DFT results

When a complex of a N substitutional on O and a N substitutional on O in anatase TiO2 in I41/amd, tetragonal (most favourable atomic arrangement for each defect charge) is calculated with DFT-HSE06 (remark: an unsure charge correction; not checked against measurements), the change in defect formation energy at +1.5% volumetric strain under hydrostatic deformation, charge state +4, Fermi level at the VBM is -373 meV, the formation energy at +2% (001) biaxial strain relative to the unstrained crystal, charge state +4, Fermi level at the valence band maximum is -577 meV and the change in defect formation energy at +1% strain under uniaxial stress along [100] for charge state +4, most favorable orientation, Fermi level at the VBM is -103 meV. When a complex of a F substitutional on O and a Si substitutional on Hf in baddeleyite-type HfO2 (most favourable atomic arrangement for each defect charge) is calculated with DFT-HSE06 (remark: the supercell may bias an open shell's anisotropy; a charge isn't stable at this strain; not checked against measurements), the formation energy change ΔE_form of the defect in charge state 0 for a +1.5% hydrostatic change in cell volume is -37 meV, the formation enthalpy change of the defect in charge state 0 with -2% equibiaxial strain in the (001) plane is -100 meV, the formation enthalpy change of the defect in charge state 0 with +2% equibiaxial strain in the (001) plane is 10 meV and the ΔE_f (q = 0) at +1% strain under uniaxial stress along [100] is -13 meV. We ran DFT-HSE06 on a complex of a N substitutional on O and a N substitutional on O in monoclinic InGaZnO4 in P2/m, monoclinic (ordered-cation model, ground-state structure for each q) (remark: the supercell may bias an open shell's anisotropy; a charge isn't stable at this strain; not checked against measurements) and found that its change in defect formation energy at +1.5% volumetric strain under hydrostatic deformation, charge state +1, Fermi level at the VBM is -76 meV and its formation energy at +2% (001) biaxial strain relative to the unstrained crystal, charge state +1, Fermi level at the valence band maximum is 205 meV.